Al2Cu3Ni3 [Pmm2] | r2SCAN | density 7.613 g/cm3 | mean nearest-neighbour (NN) spacing 2.509 Å | lattice parameter a 4.105 Å | unit-cell parameter b 5.090 Å | cell length c 4.392 Å | mean bond length between the Al site and its 12 nearest neighbours 2.534 Å
Zr3Ti3C2N4 [Cm], +3% uniaxial strain along [010] | r2SCAN | near-Fermi-level density of states (DOS, window half-width ≈ 0.4 eV) 0.338 states/eV per atom | strain energy Es 12.43 meV per atom | tension-positive uniaxial stress 11.96 GPa
Al2LaO6Y [R32], (0001) biaxial strain, ε = -1.2% | PET-OMat-S (machine-learned potential) | average volume per atom 11 Å³ per atom
hcp Co [P63/mmc], -4.5% biaxial strain in the (0001) plane, other dimensions held | PBE | mean nearest-neighbour (NN) spacing 2.376 Å | shortest Co–X distance (X in the first shell) 2.376 Å | distance from Co to its farthest first-shell neighbor 2.435 Å